DFT results

Formula & System & Functional & Remark & Result \\
\hline
amorphous In-Ga-Zn oxide (In:Ga:Zn = 2:1:1) & O atom (bonded to 3 In and 1 Ga; 3.41 Å from the defect) at an O vacancy with one H 3.4 Å away (charge -1; as H on metal; the missing O was bonded to 3 In and 1 Zn; the metals nearest to the vacant site are Ga at 1.6 Å, In at 1.7 Å, In at 2.4 Å, Zn at 3.0 Å and In at 3.6 Å) & r²SCAN & such values missed their lab check; a learned potential made the glass; metals trap two of the electrons, and in HSE06 such forms are almost never as stable as charge +1 & quadrupole coupling C_Q of ¹⁷O 1.83 MHz; field-gradient asymmetry η 0.46 \\
a-GaZnO (Ga:Zn = 1:2) & O atom (bonded to 2 Ga and 1 Zn at 1.80 to 2.02 Å), pristine structure from quench run 4 & r²SCAN & such values missed their lab check; a learned potential made the glass & quadrupole coupling C_Q of ¹⁷O 5.12 MHz; field-gradient asymmetry η 0.62 \\
a-GaZnO (Ga:Zn = 5:1) & O atom (bonded to 3 Ga and 1 Zn; 3.89 Å from the defect) at interstitial H (charge -1; as H on metal; nearest metals Ga at 1.5 Å, Ga at 2.7 Å, Ga at 2.8 Å, Ga at 3.2 Å and Zn at 3.4 Å) & r²SCAN & such values missed their lab check; a learned potential made the glass; usually not the lowest form at this charge; the sign means little, as η is near 1 & quadrupole coupling C_Q of ¹⁷O -2.41 MHz; field-gradient asymmetry η 0.99 \\
amorphous oxide with a metal composition of In:Ga:Zn = 1:3:2 & O atom (bonded to 1 Ga and 2 Zn; 3.16 Å from the defect) at an O vacancy (charge 0; the missing O was bonded to 1 In, 1 Ga and 2 Zn; nearest metals In at 1.5 Å, Zn at 1.8 Å, Ga at 2.0 Å, Zn at 2.5 Å and Ga at 3.6 Å) & r²SCAN & such values missed their lab check; a learned potential made the glass & quadrupole coupling C_Q of ¹⁷O 3.91 MHz; field-gradient asymmetry η 0.80 \\
a-GaZnO (Ga:Zn = 1:1) & O atom (bonded to 2 Ga and 2 Zn; 3.00 Å from the defect) at an O vacancy with one H 2.2 Å away (charge -1; as H on metal; the missing O was bonded to 1 Ga and 3 Zn; the metals nearest to the vacant site are Ga at 1.5 Å, Zn at 1.7 Å, Zn at 1.8 Å, Zn at 2.0 Å and Ga at 3.3 Å) & LAK on r²SCAN geometries & such values missed their lab check; a learned potential made the glass; metals trap two of the electrons & quadrupole coupling C_Q of ¹⁷O -2.61 MHz \\
amorphous oxide with a metal composition of In:Ga:Zn = 1:4:1 & O atom (bonded to 2 In, 1 Ga and 1 Zn; 3.67 Å from the defect) at interstitial H (charge -1; as a hydroxyl; nearest metals Zn at 2.7 Å, In at 2.7 Å, In at 3.1 Å, Zn at 3.2 Å and Ga at 3.3 Å) & r²SCAN & such values missed their lab check; a learned potential made the glass; metals trap two of the electrons, and in HSE06 such forms are almost never as stable as charge +1 & quadrupole coupling C_Q of ¹⁷O -3.01 MHz; field-gradient asymmetry η 0.14 \\
a-InZnO (In:Zn = 2:1) & O atom (bonded to 4 In; 2.54 Å from the defect) at an O vacancy holding one H (charge -1; as H on metal; the missing O was bonded to 3 In; nearest metals In at 1.7 Å, In at 1.9 Å, In at 2.2 Å, In at 3.3 Å and In at 3.7 Å) & HSE06 on r²SCAN geometries & such values missed their lab check; a learned potential made the glass; it may ionize in a larger cell; metals trap two of the electrons, and in HSE06 such forms are almost never as stable as charge +1 & quadrupole coupling C_Q of ¹⁷O 1.77 MHz \\
amorphous oxide with a metal composition of In:Ga:Zn = 1:3:6 & O atom (bonded to 5 Zn; 2.78 Å from the defect) at an O vacancy holding one H (charge -1; as H on metal; the missing O was bonded to 1 Ga and 3 Zn; nearest metals Zn at 1.5 Å, Ga at 1.7 Å, Zn at 2.0 Å, Zn at 2.3 Å and Ga at 3.5 Å) & HSE06 on r²SCAN geometries & such values missed their lab check; a learned potential made the glass; metals trap two of the electrons, and in HSE06 such forms are almost never as stable as charge +1 & quadrupole coupling C_Q of ¹⁷O 3.64 MHz \\
a-InGaO (In:Ga = 1:5) & O atom (bonded to 3 Ga; to 2 Ga without the defect; 2.45 Å from the defect) at interstitial H (charge -1; as H on metal; nearest metals Ga at 1.6 Å, Ga at 2.3 Å, Ga at 2.4 Å, Ga at 2.9 Å and In at 3.2 Å) & HSE06 on r²SCAN geometries & such values missed their lab check; a learned potential made the glass; usually not the lowest form at this charge & quadrupole coupling C_Q of ¹⁷O 6.24 MHz \\
amorphous oxide with a metal composition of In:Ga:Zn = 2:3:1 & O atom (bonded to 3 In; 3.25 Å from the defect) at an O vacancy (charge 0; the missing O was bonded to 2 In and 2 Ga; nearest metals In at 1.9 Å, Ga at 1.9 Å, Ga at 2.4 Å, In at 2.4 Å and In at 3.6 Å) & HSE06 on r²SCAN geometries & such values missed their lab check; a learned potential made the glass & quadrupole coupling C_Q of ¹⁷O 5.73 MHz \\
amorphous oxide with a metal composition of In:Ga:Zn = 2:1:3 & O atom (bonded to 4 Zn; 3.40 Å from the defect) at an O vacancy holding one H (charge -1; as H on metal; the missing O was bonded to 2 In and 2 Zn; nearest metals In at 2.2 Å, In at 2.3 Å, Zn at 2.4 Å, Ga at 2.9 Å and Zn at 3.0 Å) & r²SCAN & such values missed their lab check; a learned potential made the glass; it may ionize in a larger cell; metals trap two of the electrons, and in HSE06 such forms are almost never as stable as charge +1 & quadrupole coupling C_Q of ¹⁷O 2.51 MHz; field-gradient asymmetry η 0.45 \\
a-InZnO (In:Zn = 1:2) & O atom (bonded to 3 In and 1 Zn; 3.46 Å from the defect) at an O vacancy holding one H (charge -1; as H on metal; the missing O was bonded to 2 In and 2 Zn; nearest metals Zn at 1.9 Å, In at 2.1 Å, Zn at 2.4 Å, In at 2.5 Å and Zn at 2.9 Å) & r²SCAN & such values missed their lab check; a learned potential made the glass; it may ionize in a larger cell; metals trap two of the electrons, and in HSE06 such forms are almost never as stable as charge +1; includes a lasting rearrangement of the glass; the sign means little, as η is near 1 & quadrupole coupling C_Q of ¹⁷O -2.76 MHz; field-gradient asymmetry η 0.96 \\